Simulation summary

Task: estimate the transition-state theory on rev-vdW-DF2//r2SCAN+rVV10 (no better than guessing on published processes) result for the initial uptake of dichlorobis(cyclopentadienyl)hafnium after the inhibitor aniline (100 Pa; a layer with a one-molecule gap in each cell wherever it stays) on clean W(110) compared with amorphous SiO₂ with an OH density of 4.1 nm⁻² (gas-phase precursor at a pressure of 10 Pa) (remark: this method missed its lab check on sticking probabilities; first steps on ideal surfaces, not a film's selectivity; one patch of a glass that a learned potential made; the reference surface relaxed to a lower form; the slab has a lower form; this approach missed its lab check on selectivity; uptake on SiO2 may be too low; uptake on W(110) may be too high).
Answer: log10 of the relative uptake rate on W(110) versus SiO₂ at 150 °C 3.9